Crystal & Symmetry & System & Method & Remark & EA [eV] \\
\hline
HgGa2Se2 & - & (010) slab, about 9 Å thick ({11-20} on the underlying hexagonal axes), with S for the outermost Se & TASK & - & 3.6 \\
Ce2N2Se (11-20) surface & P-3m1 & 3.9 Å film & TASK & - & 2.7 \\
Cd4HgS3Te2 & Cm & (010) surface, 4.3 Å film & r2SCAN+D4 & - & 3.5 \\
ordered SnS0.2Se0.8 (1 0 0) surface & C2/m & 12.1 Å film & HLE16 & - & 4.7 \\
ordered MoSe0.5Te1.5 & P2/m & two-dimensional (2D) nanosheet, 2 layers & r²SCAN & - & 4.1 \\
ordered MoSe0.5S1.5 & - & two-dimensional (2D) nanosheet & TASK & doubtful & 4.2 \\
CdSnO2 (1 0 0) surface & P21/m & 11.9 Å film & r²SCAN & - & 3.2 \\
AgCuAl2Te4 (1 0 0) surface & I-42m & 9.1 Å film & GGA-PBEsol & - & 4.4 \\
Hf2Pt3S7Se3 & Cm & two-dimensional (2D) nanosheet, 2 layers & HSE06+D3(BJ) & doubtful & 4.5 \\
Li2PtH6 & Fm-3m & (111) surface, 3.8 Å film & WC & - & 2.5 \\
GaAl3P2Sb2 (0 1 0) surface & Cm & 10.3 Å film & GGA-PBEsol & - & 4.5 \\
HgZnSeTe (1 0 0) surface & Pmn21 & 4.3 Å film & r2SCAN+SOC & - & 3.6 \\
Cs3H2F (0 0 1) surface & Immm & 6.5 Å film & SCAN+rVV10 & - & 0.7 \\
ordered In0.4Ga0.6P (1 0 0) surface & I-4m2 & 4.0 Å film & optB88-vdW & - & 4.0 \\
Sn2Ge3SeTe4 & Imm2 & (100) surface, 8.4 Å film & GGA-PBEsol & - & 4.1 \\
Sr4HgPb2 & R-3m & (0001) surface, 9.2 Å film & HSE12 & - & 2.2 \\
CsAcTe2 (11-20) surface & R-3m & 9.7 Å film & r²SCAN & - & 2.2 \\
In3Al2N2P3 (11-20) surface & R3m & 7.6 Å film & HSE & doubtful: the run may have ended in a false, metastable or unconverged electronic or spin state & 4.2 \\
Ca3InN3 (0001) surface & P63/m & 10.0 Å film & rMS-RPBEl & - & 2.7 \\
Ca2PtO4 (1 0 0) surface & Pbam & 5.7 Å film & r2SCAN+rVV10 & - & 3.6 \\
CaCoF4 (0 0 1) surface & I41/a & 10.9 Å film & r²SCAN & - & 3.6 \\
RhSeI & P21/m & two-dimensional (2D) nanosheet, 2 layers & r²SCAN & - & 4.2 \\
Cs4KH5 & - & (11-20) film, about 9 Å thick (on the ordered crystal's own axes), with Li for the outermost Cs & HSEsol & - & 0.8 \\
GaB4As5 (1 0 0) surface & Imm2 & 3.5 Å film & r²SCAN & - & 4.0 \\
Li2PdBr6 & P-31m & two-dimensional (2D) nanosheet, 2 layers & TASK & - & 5.8 \\
LaCrSe3 (0 1 0) surface & Pnma & 3.9 Å film & HSE & - & 5.0 \\
Cs2Tl3Cl5 & C2/m & (100) surface, 13.3 Å film & r²SCAN & - & 2.0 \\
ZrSn2S5Se & Cm & two-dimensional (2D) nanosheet, 2 layers & TASK & - & 5.3 \\
InGeS3 & - & two-dimensional (2D) nanosheet & WC & - & 4.6 \\
Cd5SSe2Te2 (0 1 0) surface & Cm & 6.6 Å film & HSE & - & 3.7 \\
Ga3SeS2 & Cm & two-dimensional (2D) nanosheet, 1 layer & HSE06+D3(BJ) & doubtful & 3.3 \\
Ca2CdO3 & - & (001) film, about 10 Å thick ({110} on the underlying cubic axes), with Sr for the outermost Ca & GGA-PBEsol & - & 1.5 \\